{"formula": "tetragonal Pt-Ni-Cu compound Pt4NiCu4", "sg": "I4/mmm", "xc": "r2SCAN meta-GGA", "volume per atom [Å³ per atom]": 13.2}
{"formula": "hexagonal Ni-Cu compound Ni5Cu", "sg": "P-6m2", "xc": "PET-OMat-S (machine-learned potential)", "volume per atom [Å³ per atom]": 10.9}
{"formula": "B5P2AsBi2", "sg": "P1", "xc": "HSE06 hybrid DFT", "volume per atom [Å³ per atom]": 14.9}
{"formula": "tetragonal Sc2VAsO8", "sg": "I-4m2", "xc": "DFT (PBEsol)", "volume per atom [Å³ per atom]": 11.6}